First-principles data

At the r²SCAN ΔSCF on r²SCAN+rVV10 geometries level, a C atom (in C4H10O3P; bonded to 3 H and C) of reacted BuPO3H2 (split into C4H10O3P (on Si) and H (on O)) on dried amorphous SiO2 surface with strained, exposed Si and a free OH density of 1.4 nm⁻² (θ = 0.69 nm⁻²) (remark: its lab check passed, but had no case like this; one small patch, and a learned potential made the glass; the surface is metastable, as it has a lower form; other products may be lower) shows a core-level C 1s binding energy (from the vacuum level of the adsorbate-free surface, calibrated to one measured line) of 290.41 eV.

According to RPBE ΔSCF on r²SCAN+rVV10 geometries, a C atom (bonded to H and 2 C, and to Si and Co of the surface) of intact adsorbed MgCp2 on pristine CoSi2(111) terminated by a complete Si–Co–Si triple layer (θ = 0.91 nm⁻²) (remark: its lab check passed, but had no case like this; partly dissociated, with a bond stretched by over 18%) has a core-level C 1s binding energy (from the Fermi level, calibrated to one measured line) of 284.57 eV.

According to PBEsol ΔSCF on r²SCAN+rVV10 geometries, a C atom (bonded to 3 H and C; 2.4 Å above the adsorbate-free surface's top heavy atom) of intact adsorbed C2H6 on (2×2)-O_hcp/Ru(0001) at θ_O = 0.25 (θ = 0.99 nm⁻²) has a core-level C 1s binding energy (from the Fermi level, calibrated to one measured line) of 284.29 eV.

According to PBEsol ΔSCF on r²SCAN+rVV10 geometries, a C atom (bonded to H and 2 C; one of 4 alike) of intact adsorbed benzotriazole on a-Al2O3 functionalized with OH at 7.2 groups/nm² (θ = 0.90 nm⁻²) (remark: its lab check passed, but had no case like this; one small patch, and a learned potential made the glass; the surface is metastable, as it has a lower form) has a core-level C 1s binding energy (from the vacuum level of the adsorbate-free surface, calibrated to one measured line) of 290.60 eV.

At the PBEsol ΔSCF on r²SCAN+rVV10 geometries level, a C atom (bonded to 2 H, C and Al; C-C 1.54 Å, C-Al 2.00 Å) of intact adsorbed AlEt3 on bare m-HfO2(-111) surface (θ = 0.76 nm⁻²) (remark: its lab check passed, but had no case like this) shows a core-level C 1s binding energy (from the vacuum level of the adsorbate-free surface, calibrated to one measured line) of 288.67 eV.

According to RPBE ΔSCF on r²SCAN+rVV10 geometries, a C atom (bonded to 3 H and Al; one of 4 alike) of gaseous trimethylaluminium dimer (Al2Me6) (free molecule) (remark: its lab check passed, but lacked some of these elements) has a core-level C 1s binding energy (from the vacuum level, calibrated to one measured line) of 289.18 eV and a core-level C 1s binding-energy shift (relative to C bonded to 4 H in gaseous CH4) of -1.66 eV.

According to r²SCAN ΔSCF on r²SCAN+rVV10 geometries, a C atom (bonded to 3 H and Si) of intact adsorbed SiMeCl3 on clean (110)-oriented RuAl surface (θ = 1.00 nm⁻²) (remark: its lab check passed, but had no case like this; at best metastable, as a reacted form is lower) has a core-level C 1s binding energy (from the Fermi level, calibrated to one measured line) of 285.03 eV.

According to RPBE ΔSCF on r²SCAN+rVV10 geometries, a C atom (bonded to H, C, Si and Cu) of gaseous (hexafluoroacetylacetonato)(vinyltrimethylsilane)copper (Cu(hfac)(vtms)) (free molecule) (remark: its lab check passed, but lacked some of these elements) has a core-level C 1s binding energy (from the vacuum level, calibrated to one measured line) of 290.06 eV and a core-level C 1s binding-energy shift (relative to C bonded to 4 H in gaseous CH4) of -0.78 eV.

According to r²SCAN ΔSCF on r²SCAN+rVV10 geometries, a C atom (in C2H3O2; bonded to 2 O and C) of reacted acetic acid (split into C2H3O2 (on Ga) and H (on O)) on bare β-Ga2O3(010) (coverage 0.73 per nm²) (remark: its lab check passed, but had no case like this; the surface is metastable, as it has a lower form; other products may be lower; less sure, as electrons probably drifted into a level that the hole pulls down) has a core-level C 1s binding energy (from the vacuum level of the adsorbate-free surface, calibrated to one measured line) of 295.10 eV.

At the PBEsol ΔSCF on r²SCAN+rVV10 geometries level, a C atom (bonded to 2 H, O and C) of intact adsorbed EtOH on bare Cu(111) (coverage 1.14 per nm²) (remark: the hole is probably overscreened in this small cell) shows a core-level C 1s binding energy (from the Fermi level, calibrated to one measured line) of 286.50 eV.

At the PBEsol ΔSCF on r²SCAN+rVV10 geometries level, a C atom (bonded to 3 H and N; one of 3 alike) of intact adsorbed NMe3 on Ir(111) surface with a 1/4 ML (2×2) oxygen overlayer in fcc hollow sites (θ = 0.98 nm⁻²) (remark: its lab check passed, but had no case like this) shows a core-level C 1s binding energy (from the Fermi level, calibrated to one measured line) of 285.04 eV.

At the PBEsol ΔSCF on r²SCAN+rVV10 geometries level, a C atom (in C12H11Mo; bonded to H and 2 C, and to 2 Mo of the surface) of reacted Mo(C6H6)2 (split into C12H11Mo (on Mo) and H (on Mo)) on clean (110) surface of molybdenum (θ = 0.89 nm⁻²) (remark: its lab check passed, but had no case like this; other products may be lower) shows a core-level C 1s binding energy (from the Fermi level, calibrated to one measured line) of 284.57 eV.

At the PBEsol ΔSCF on r²SCAN+rVV10 geometries level, a C atom (in C12H33HfN4; bonded to 3 H and N; one of 4 alike) of reacted Hf(NEtMe)4 (turned into C12H33HfN4 (with H from the slab, on O)) on Si(100)-2×1 surface saturated with H–Si–Si–OH dimers, all oriented the same way within a row (θ = 0.42 nm⁻²) (remark: its lab check passed, but had no case like this; other products may be lower) shows a core-level C 1s binding energy (from the vacuum level of the adsorbate-free surface, calibrated to one measured line) of 289.42 eV.

According to r²SCAN ΔSCF on r²SCAN+rVV10 geometries, a C atom (bonded to 3 H and Al) of intact adsorbed AlMe3 on bare (0001) face of beta-Si3N4 (θ = 0.67 nm⁻²) (remark: its lab check passed, but had no case like this; the surface is metastable, as it has a lower form; at best metastable, as a reacted form is lower) has a core-level C 1s binding energy (from the vacuum level of the adsorbate-free surface, calibrated to one measured line) of 290.33 eV.

At the r²SCAN ΔSCF on r²SCAN+rVV10 geometries level, a C atom (in C4H10AlO; bonded to 3 H and C; one of 2 alike) of reacted AlMe2(OiPr) (split into C4H10AlO (on W) and CH3 (on W)) on clean (110) surface of tungsten (θ = 0.88 nm⁻²) (remark: its lab check passed, but had no case like this; other products may be lower) shows a core-level C 1s binding energy (from the Fermi level, calibrated to one measured line) of 284.78 eV.

According to PBEsol ΔSCF on r²SCAN+rVV10 geometries, a C atom (bonded to H, 2 C and Mg; one of 6 alike) of intact adsorbed MgCp2 on bare C54-TiSi2(001) (coverage 0.64 per nm²) (remark: its lab check passed, but had no case like this; the thin slab distorts; the surface is metastable, as it has a lower form; partly dissociated, with a bond stretched by over 18%; a charge-transfer final state, so the main line may lie higher) has a core-level C 1s binding energy (from the Fermi level, calibrated to one measured line) of 284.75 eV.

At the HSE06 ΔSCF on r²SCAN+rVV10 geometries level, a C atom (in C6H15O3Ti; bonded to H, O and 2 C; one of 2 alike) of the adsorbed product of the step O-Ti(OiPr)3* + H2O → O-Ti(OH)(OiPr)2* + iPrOH (earlier: Ti(OiPr)4 binds at O-H and loses OiPr as iPrOH) on TiO2(001) (anatase, hydroxylated, terminal OH at 4.7 nm⁻²) (θ = 0.78 nm⁻²) (remark: its lab check passed, but had no case like this; the real surface's full reconstruction is left out; the product may have lower forms) shows a core-level C 1s binding energy (from the vacuum level of the adsorbate-free surface, calibrated to one measured line) of 291.66 eV.

At the HSE06 ΔSCF on r²SCAN+rVV10 geometries level, a C atom (bonded to H and 2 C) of intact adsorbed acetylacetone (enol) on bare GaAs(110) (coverage 0.74 per nm²) (remark: its lab check passed, but had no case like this; less sure, as electrons probably drifted into a level that the hole pulls down) shows a core-level C 1s binding energy (from the vacuum level of the adsorbate-free surface, calibrated to one measured line) of 290.12 eV.

At the PBEsol ΔSCF on r²SCAN+rVV10 geometries level, a C atom (bonded to O and 2 C, and to Ni of the surface; one of 2 alike) of intact adsorbed hexafluoroacetylacetone (enol) on clean (110)-oriented NiAl surface (θ = 1.08 nm⁻²) (remark: its lab check passed, but had no case like this) shows a core-level C 1s binding energy (from the Fermi level, calibrated to one measured line) of 286.00 eV.

At the RPBE ΔSCF on r²SCAN+rVV10 geometries level, a C atom (bonded to O and Co, and to 3 Rh of the surface; one of 2 alike) of intact adsorbed dicobalt hexacarbonyl tert-butylacetylene on clean (111) surface of rhodium (θ = 1.01 nm⁻²) (remark: its lab check passed, but had no case like this; at best metastable, as a reacted form is lower) shows a core-level C 1s binding energy (from the Fermi level, calibrated to one measured line) of 285.40 eV.

At the RPBE ΔSCF on r²SCAN+rVV10 geometries level, a C atom (bonded to 2 H, C and Si) of gaseous (3-aminopropyl)triethoxysilane (APTES) (free molecule) shows a core-level C 1s binding energy (from the vacuum level, calibrated to one measured line) of 289.42 eV and a core-level C 1s binding-energy shift (relative to C bonded to 4 H in gaseous CH4) of -1.42 eV.

At the PBEsol ΔSCF on r²SCAN+rVV10 geometries level, a C atom (bonded to 3 H and Si; one of 2 alike) of intact adsorbed SiMe2(NMe2)2 on clean (0001) surface of cobalt (θ = 1.19 nm⁻²) (remark: its lab check passed, but had no case like this; the hole is probably overscreened in this small cell) shows a core-level C 1s binding energy (from the Fermi level, calibrated to one measured line) of 284.60 eV.

According to r²SCAN ΔSCF on r²SCAN+rVV10 geometries, a C atom (bonded to H and 2 O, and to O of the surface) of intact adsorbed HCOOH on bare m-ZrO2(-111) surface (θ = 0.75 nm⁻²) (remark: its lab check passed, but had no case like this; at best metastable, as a reacted form is lower) has a core-level C 1s binding energy (from the vacuum level of the adsorbate-free surface, calibrated to one measured line) of 294.45 eV.

According to PBEsol ΔSCF on r²SCAN+rVV10 geometries, a C atom (bonded to H, N and 2 C; one of 2 alike) of gaseous (di-sec-butylamino)silane (SiH3(NsBu2)) (isolated molecule) has a core-level C 1s binding energy (from the vacuum level, calibrated to one measured line) of 291.22 eV and a core-level C 1s binding-energy shift (relative to C bonded to 4 H in gaseous CH4) of 0.38 eV.

At the RPBE ΔSCF on r²SCAN+rVV10 geometries level, a C atom (bonded to 2 H, O and C; one of 2 alike) of gaseous ethylene glycol (free molecule) shows a core-level C 1s binding energy (from the vacuum level, calibrated to one measured line) of 292.22 eV and a core-level C 1s binding-energy shift (relative to C bonded to 4 H in gaseous CH4) of 1.38 eV.

At the PBEsol ΔSCF on r²SCAN+rVV10 geometries level, a C atom (in C6H18HfN3; bonded to 3 H and N; one of 6 alike) of the adsorbed product of the step O-H* + Hf(NMe2)4 → O-Hf(NMe2)3* + HNMe2 on OH-terminated bixbyite In2O3(111) with a bridging OH density of 3.4 nm⁻² (θ = 0.56 nm⁻²) (remark: its lab check passed, but had no case like this; the product may have lower forms) shows a core-level C 1s binding energy (from the vacuum level of the adsorbate-free surface, calibrated to one measured line) of 289.58 eV.

According to r²SCAN ΔSCF on r²SCAN+rVV10 geometries, a C atom (in C6H6N; bonded to H and 2 C; one of 5 alike) of the adsorbed product of the step OH* + aniline → NHPh* + H2O on hydroxylated wurtzite ZnO(0001), with 5.6 bridging OH per nm² (coverage 0.92 per nm²) (remark: the slab has an unscreened polarization field; the slab's own field lowers the top's lines by roughly 0.2 eV against the substrate's; the product may have lower forms) has a core-level C 1s binding energy (from the vacuum level of the adsorbate-free surface, calibrated to one measured line) of 287.44 eV.

According to PBEsol ΔSCF on r²SCAN+rVV10 geometries, a C atom (in C2H6N; bonded to 3 H and N; one of 2 alike) of the adsorbed product of the step SiMe3(NMe2) → SiMe3* + NMe2* on clean (10-10)-oriented AlN surface (θ = 1.08 nm⁻²) (remark: its lab check passed, but had no case like this; the product may have lower forms) has a core-level C 1s binding energy (from the vacuum level of the adsorbate-free surface, calibrated to one measured line) of 289.96 eV.